Computed values

Al(dmap) adsorbed on Al/Cu-terminated η2-CuAl(001) (axes b < c < a), dmap: 1-dimethylamino-2-propoxide | rev-vdW-DF2 | Al–N bond length in the adsorbate: 2.09 Å | longest carbon-nitrogen bond length in the adsorbate: 1.49 Å